Zr₃Ir₆Fe₂Co (#12) / HSE (remark: doubtful: the cell isn't fully relaxed) / density of states within about 0.4 eV of the Fermi energy 0.287 states/eV per atom / spin polarisation of the electronic states near the Fermi level -56.15 % / highest spin moment of any atom 3.587 μ_B
ZrNbN₂ (#174) / GGA-PBEsol / density of states within about 0.4 eV of the Fermi energy 0.424 states/eV per atom / G_VRH 136.1 GPa / Hill Young's modulus EH 348.0 GPa / c11 429.3 GPa / c12 191.0 GPa / c13 150.8 GPa
HfW₂N₃ (#155) / LDA / density of states within about 0.4 eV of the Fermi energy 0.354 states/eV per atom
WTiMo₂Te₈ (#25), at 1.5 GPa / LDA / density of states within about 0.4 eV of the Fermi energy 0.454 states/eV per atom
Hf₂ZrSnSe₈ (#12) / r2SCAN+rVV10 / density of states within about 0.4 eV of the Fermi energy 0.165 states/eV per atom
TiTe₂ (#60) / LDA / density of states within about 0.4 eV of the Fermi energy 0.607 states/eV per atom / highest Γ-point phonon frequency of the simulation cell 289.7 cm⁻¹
CdRh₂In (#225) / rMS-RPBEl / density of states within about 0.4 eV of the Fermi energy 0.386 states/eV per atom
Mn₆Bi₃Se₂S (#12) / HSEsol (remark: not the ground state) / density of states within about 0.4 eV of the Fermi energy 0.193 states/eV per atom / spin polarisation of the electronic states near the Fermi level 17.08 % / highest spin moment of any atom 4.535 μ_B / Mn₂BiS–Mn₂BiSe mixing energy (R3̄m endmembers as reference) 2.360 meV/atom
CaZn₂Si₂ (#139) / r2SCAN-L / density of states within about 0.4 eV of the Fermi energy 0.199 states/eV per atom
Ni₆In₅Sn (#155), +2.25% shear strain between [0001] and [1-100] / r2SCAN+rVV10 / density of states within about 0.4 eV of the Fermi energy 0.496 states/eV per atom / elastic strain energy 1.329 meV/atom / shear stress 1.130 GPa
Ga₂InNSbAs (#8) / GGA-PBEsol / density of states within about 0.4 eV of the Fermi energy 0.076 states/eV per atom / highest Γ-point phonon frequency of the simulation cell 583.2 cm⁻¹ / Ga₂InNSb₂–Ga₂InNAs₂ mixing energy (Imm2 endmembers as reference) 15.17 meV/atom
YScTe (P4/nmm) / TM / density of states within about 0.4 eV of the Fermi energy 0.833 states/eV per atom
CrPd₂Ni₃P₃ (#38) / rVV10 / density of states within about 0.4 eV of the Fermi energy 0.498 states/eV per atom / spin polarisation of the electronic states near the Fermi level 1.39 % / highest spin moment of any atom 1.894 μ_B / PdNiP–CrNiP mixing energy (P6̄2m endmembers as reference) -19.62 meV/atom
B20 RhSn / r²SCAN / density of states within about 0.4 eV of the Fermi energy 0.354 states/eV per atom
inverse perovskite Ti₃InN / r²SCAN / density of states within about 0.4 eV of the Fermi energy 0.945 states/eV per atom
BaZn₂ (#191) / r²SCAN / density of states within about 0.4 eV of the Fermi energy 0.792 states/eV per atom / ħω_p (directional average) 4.732 eV / intraband plasma frequency ωp (E ∥ ab) 4.846 eV / Drude ħω_p (c-axis component) 4.496 eV / ρ × λ (directional average) 14.68 10⁻¹⁶ Ω m² / product of resistivity and electron mean free path in the ab plane 15.38 10⁻¹⁶ Ω m²